Calculated properties

compound & system & theory & remark & result \\
\hline
In dangling-bond defect (two In–P back bonds, one In–O) in the interfacial region of Al$_{2}$O$_{3}$ on In-terminated InP(001) & 0.5 Å into the InP from interface 1, the upper cation-terminated (001) face of InP against Al2O3, total charge -1, reaction: In-H + H in a bond of the channel → bare In + H2 & HISS & one path at one site in one model; the bonds that change differ from those named; not checked against measurements & E$_{a}$ (forward) 1.18 eV; backward barrier 1.62 eV; reaction energy -0.43 eV \\
trivalent carbon defect bonded to three silicon atoms near the interface of SiO$_{2}$ on the polar faces of 4H-SiC & 0.8 Å into the 4H-SiC from interface 2, the C face, (000-1), of 4H-SiC against SiO2, total charge 0, reaction: C-H + NH3 → C-NH2 + H2 & r2SCAN+rVV10 & one path at one site in one model; not checked against measurements & E$_{a}$ (forward) 4.76 eV; backward barrier 3.09 eV; reaction energy 1.67 eV \\
SiO2 on Si0.5Ge0.5(001) strained to Si & Si dangling bond (backed by two Si and one Ge, a centre of the Pb family) near the interface, 0.9 Å into the Si0.5Ge0.5 from interface 1, total charge 0, reaction: Si-H → bare Si + H on a nearby anion & HISS & one path at one site in one model; the same calculation in HSE06 missed its lab check & E$_{a}$ (forward) 2.33 eV; backward barrier 0.15 eV; reaction energy 2.18 eV \\
Ge DB backed by three Ge atoms near the Ge(001)/GeO$_{2}$ interface & 0.9 Å into the Ge from interface 1, total charge 0, reaction: Ge-H + NH3 → Ge-NH2 + H2 & r2SCAN+rVV10 & one path at one site in one model; a route with other bond changes is lower; an end point may not be fully relaxed; not checked against measurements & E$_{a}$ (forward) 1.83 eV; backward barrier 1.59 eV \\
near-interface V_O at the cation-terminated In$_{0.5}$Ga$_{0.5}$As(001)/Al$_{2}$O$_{3}$ interface & 5.8 Å into the amorphous Al2O3 from interface 1, the upper cation-terminated (001) face of In0.5Ga0.5As against Al2O3, total charge 0, reaction: the O vacancy + H2 → 2 H on its cations & hybrid DFT (HSE06) & one path at one site in one model; not checked against measurements & E$_{a}$ (forward) 0.10 eV; backward barrier 1.97 eV; reaction energy -1.87 eV \\
a regular Si-Si bond near the interface of SiO2 on Si(001) (model 2) & 1.9 Å into the Si from interface 1, total charge 0, reaction: Si-Si + NH3 → Si-NH2 + H-Si & RPBE & one path at one site in one model; an end point may not be fully relaxed; more than one step, with one saddle converged; the path dips below its start; not checked against measurements & E$_{a}$ (forward) 1.94 eV \\
near-interface Ga-O bond (regular, non-defective) in the Al$_{2}$SiO$_{5}$/GaN(0001) stack & 0.1 Å into the amorphous Al2SiO5 from interface 1, the Ga face, (0001), of GaN against Al2SiO5, total charge 0, reaction: Ga-O + H2 → Ga-H + H-O & hybrid DFT (HSE06) & one path at one site in one model; not checked against measurements & E$_{a}$ (forward) 1.18 eV \\
O vacancy near the interface of monoclinic HfO$_{2}$(001) on amorphous SiO$_{2}$ & 2.2 Å into the amorphous SiO2 from interface 1, total charge 0, reaction: among the atoms of Si-Si + HCl, a step that breaks Si-Si and Cl-H and forms Hf-Cl, Hf-O, Si-Cl, Si-O and Si-H & RPBE & one path at one site in one model; a more direct path may be much lower; HSE06 and r2SCAN have different tops; not checked against measurements & E$_{a}$ (forward) 1.74 eV; backward barrier 2.91 eV \\
interfacial Si dangling bond with two Si and one Ge neighbours at SiO$_{2}$ on Si$_{0.75}$Ge$_{0.25}$(110) coherently strained to Si & 0.8 Å into the Si0.75Ge0.25 from interface 2, total charge 0, reaction: Si-H → bare Si + H in a nearby bond & RPBE & one path at one site in one model; more than one step, with one saddle converged; the same calculation in HSE06 missed its lab check & E$_{a}$ (forward) 2.42 eV \\
a regular Si-O bond near the interface of HfO2/SiO2 on Si(110) & 1.0 Å into the amorphous SiO2 from interface 1, the upper (110) face of Si against SiO2, total charge 0, reaction: among the atoms of Si-O + HF, a step that breaks O-H and F-H and forms O-H, Si-F, O-Hf and Si-F & DFT (r2SCAN) & one path at one site in one model; a more direct path may be much lower; not checked against measurements & E$_{a}$ (forward) 0.90 eV; backward barrier 0.44 eV \\
near-interface V_S, amorphous HfO$_{2}$ on 1L MoS$_{2}$ & 1.5 Å into the monolayer MoS2 from interface 2, total charge +1, reaction: H in the S vacancy → the vacancy + H on a nearby anion & r2SCAN+rVV10 & one path at one site in one model; not checked against measurements & E$_{a}$ (forward) 1.67 eV \\